{"formula": "α-cristobalite SiO2(101) with 4.9 single silanols per nm²", "case": "surface O atom (bonded to Si, and to B of the adsorbate; 0.3 Å below the adsorbate-free surface's top heavy atom) beside the adsorbed product of the step O-BCl2* + NH3 → O-BCl(NH2)* + HCl (earlier: BCl3 binds at O-H and loses Cl as HCl), coverage 0.61 per nm²", "xc": "r2SCAN ΔSCF on r2SCAN+rVV10 geometries", "remark": "its lab check passed, but had no case like this; the product may have lower forms", "O 1s XPS binding energy referred to the vacuum level of the surface before adsorption and calibrated to a single measured peak [eV]": 538.38, "O 1s BE shift from the substrate signal [eV]": 0.41, "initial-state term of ΔE_B(O 1s) relative to the substrate line [eV]": 0.30, "O 1s final-state shift vs. the substrate line [eV]": 0.11}
{"formula": "hydroxylated monoclinic HfO2(-111), with 2.3 terminal OH and 2.3 bridging OH per nm²", "case": "O atom (bonded to C, and to Hf of the surface; accepting an H bond from O) of intact adsorbed acetylacetone (enol), coverage 0.76 per nm²", "xc": "r2SCAN ΔSCF on r2SCAN+rVV10 geometries", "remark": "its lab check passed, but had no case like this; at best metastable, as a reacted form is lower; a bond of the surface opens", "O 1s XPS binding energy referred to the vacuum level of the surface before adsorption and calibrated to a single measured peak [eV]": 536.15, "O 1s BE shift from the substrate signal [eV]": 0.94, "initial-state term of ΔE_B(O 1s) relative to the substrate line [eV]": 0.21, "O 1s final-state shift vs. the substrate line [eV]": 0.73}
{"formula": "am-Al2O3 with a surface F concentration of 7.2 at./nm²", "case": "surface O atom (bonded to 2 Al; 1.9 Å below the adsorbate-free surface's top heavy atom) beside intact adsorbed InMe3, surface coverage 0.90 nm⁻²", "xc": "PBEsol ΔSCF on r2SCAN+rVV10 geometries", "remark": "its lab check passed, but had no case like this; one small patch, and a learned potential made the glass; the surface is metastable, as it has a lower form; at best metastable, as a reacted form is lower; a bond of the surface opens", "O 1s XPS binding energy referred to the vacuum level of the surface before adsorption and calibrated to a single measured peak [eV]": 536.23, "O 1s BE shift from the substrate signal [eV]": -1.51}